C2H4_ad → 2 CH2_ad on Ru(10-15)
functional: r²SCAN+rVV10//rev-vdW-DF2
remark: the same calculation in rev-vdW-DF2 missed its lab check
reaction barrier measured from the adsorbed reactant: 1.16 eV
transition-state level on the energy profile, with the gas-phase reactant as zero: -0.87 eV

the reaction BC* → B* + C* on Al-terminated Al3Ta(110)
functional: r²SCAN+rVV10//rev-vdW-DF2
remark: the same calculation in rev-vdW-DF2 missed its lab check
reaction barrier measured from the adsorbed reactant: 2.31 eV

the reaction Ti(N(CH3)2)4* → Ti(N(CH3)2)3* + N(CH3)2* on Si-terminated C54-TiSi2(111) precovered with 8.8 Cl per nm², 1.82 nm² cell
functional: optB88-vdW//rev-vdW-DF2
remark: the same calculation in rev-vdW-DF2 missed its lab check on clean surfaces' barriers; the surface itself rearranges; an adsorbed state may be short-lived; only a state on top of the layer, and a chemisorbed one may have been missed; the layer rearranges into a higher form than its reference, and a lower one may exist; may include a further rebuilding of the surface; only an estimate, as no saddle converged
reaction barrier measured from the adsorbed reactant: 0.65 eV

reaction TiCpCl2* → TiCpCl* + Cl* on Al-terminated Al3Ti(110)
functional: RPBE//rev-vdW-DF2
reaction barrier measured from the adsorbed reactant: 0.25 eV

bond scission in CH2CHCCH* yielding CHCHCCH* + H* on hexagonal MoSi2(10-11) terminated by Si atoms
functional: RPBE//rev-vdW-DF2
remark: a much lower path may exist
reaction barrier measured from the adsorbed reactant: 1.29 eV
transition-state level on the energy profile, with the gas-phase reactant as zero: -1.13 eV

the reaction Ti(Cp)* → Ti(cyclo[CCHCHCHCH])* + H* on Al-terminated γ-TiAl(110)
functional: rev-vdW-DF2
remark: this method missed its lab check
reaction barrier measured from the adsorbed reactant: 1.67 eV

dissociation of adsorbed SiCl3OC(CH3)(CHC(CH3)(O)) into adsorbed acetylacetonate (acac) and adsorbed SiCl3 on the Co/Si-terminated (100) surface of CoSi, acac: acetylacetonate
functional: RPBE//rev-vdW-DF2
remark: a lower, chelated state may have been missed; only an estimate, as no saddle converged
reaction barrier measured from the adsorbed reactant: 0.79 eV

the reaction TiCp(NH)Cl2* → TiCpCl2* + NH* on N/Ti-terminated TiN(100)
functional: r²SCAN+rVV10//rev-vdW-DF2
remark: the same calculation in rev-vdW-DF2 missed its lab check; a lower path, on which other bonds change too, may exist; a much lower path may exist
reaction barrier measured from the adsorbed reactant: 2.05 eV

the reaction Ni(CH2CHCH2)2* → Ni(CH2CHCH2)(CH2CHCH)* + H* on Ni-terminated δ-Ni2Si(100) (axes b < a < c)
functional: RPBE//rev-vdW-DF2
reaction barrier measured from the adsorbed reactant: 0.63 eV
transition-state level on the energy profile, with the gas-phase reactant as zero: -0.55 eV

Si2Cl6* → SiCl2SiCl3* + Cl* step on the Si-terminated PtSi(011) slab (axes b < a < c)
functional: optB88-vdW//rev-vdW-DF2
remark: the same calculation in rev-vdW-DF2 missed its lab check
reaction barrier measured from the adsorbed reactant: 0.46 eV
transition-state level on the energy profile, with the gas-phase reactant as zero: -0.21 eV

reaction Al(hfac)* → Al* + hfac* on Rh(211), hfac: hexafluoroacetylacetonate
functional: RPBE//rev-vdW-DF2
remark: a much lower path may exist
reaction barrier measured from the adsorbed reactant: 1.63 eV

the reaction CH3NCH2* → CH2NCH2* + H* on Si-terminated NiSi2(111)
functional: RPBE//rev-vdW-DF2
reaction barrier measured from the adsorbed reactant: 0.89 eV
transition-state level on the energy profile, with the gas-phase reactant as zero: 0.30 eV